crystal & space group & system & method & magnetic moment [μB/atom] & measured \\
\hline
tetragonal Pt$_2$Co$_3$Mn$_3$ & P$\bar{4}$m2 & - & DFT (PBE) & 1.81 & - \\
cubic Co$_2$Nb & Fd$\bar{3}$m & constrained to the NbRu$_2$ lattice & DFT (PBEsol) & 0.86 & - \\
rhombohedral ZrMnO$_3$ & R$\bar{3}$ & +1.6% [1$\bar{1}$00] uniaxial strain & DFT (PBE) & 0.00 & - \\
tetragonal Fe & I4/mmm & -3.6% biaxial (110) strain at constant perpendicular cell length & DFT (PBE) & 0.00 & Fe (bct, I4/mmm): saturation moment per atom 2.2 μB (40 K, 0.8 nm film on MgO(001), Au capped, polarised neutron reflection) \\
Na2NiV3O10 & Pm & - & PBE+U & 0.19 & - \\
2H-VSe$_2$ & - & constrained to the TaSe$_2$ lattice & DFT-LDA & 0.27 & - \\
Tl2NiGaF7 & Imma & - & PBE+U & 0.00 & - \\
orthorhombic MnCrO$_4$ & Cmmm & pressurized to 15 GPa & DFT-LDA & 0.13 & Mn0.5Cr0.5O2 (alloy, orthorhombically distorted rutile, CaCl2 type, Pnnm) at ambient pressure: saturation moment per atom 0.107 μB \\
NaLaRu2O6 & Amm2 & +3% biaxial strain in the (001) plane & DFT (PBEsol) & 0.10 & - \\
rhombohedral GaMn$_3$Li$_2$O$_8$ & R$\bar{3}$m & - & LDA+U & 0.71 & - \\
tetragonal RuTiPb$_2$O$_6$ & I4/m & - & r2SCAN meta-GGA & 0.20 & - \\
Fe2CoPd5 & P4/mmm & +1.5% biaxial strain in the (100) plane, other dimensions held & DFT (PBEsol) & 1.23 & - \\
rhombohedral NiPd & R$\bar{3}$m & input structure in space group R$\bar{3}$m & DFT (PBE) & 0.51 & - \\
hexagonal MoVS$_2$Te$_2$ & P$\bar{6}$m2 & constrained to the WMoS$_2$Te$_2$ lattice & PBE+D3(BJ) & 0.10 & - \\
hexagonal CrHI & P6$_3$/mmc & constrained to the VHI lattice & DFT (PBEsol) & 1.33 & - \\
tetragonal TaTiO$_4$ & P$\bar{4}$m2 & - & DFT (PBEsol) & 0.15 & - \\